BEEF-vdW predicts that the (001) facet of intermetallic NiCu3 in Pmmn (8.6 Å thick film) (remark: doubtful: it includes the strain energy of another functional's geometry) has a surface energy of 1.4 J/m².
PBEsol predicts that the (10-10) facet of intermetallic Sr6PtBi2 in P-62m (22.9 Å thick film) has a workfunction of 2.6 eV.
r2SCAN gives a neutral In interstitial in RuIn2 in P4/mmm (24-atom cell) a DOS near E_F (about ±0.4 eV) of 0.501 states/eV per atom.
mBEEF predicts that a neutral missing Ba atom (v_Ba) (site 1 of 2) in barium manganese tantalum oxide (Ba4MnTaO8) in Cmmm (28-site supercell) has a net spin magnetic moment per cell of 6 μB and a maximum local spin moment of 2.769 μB.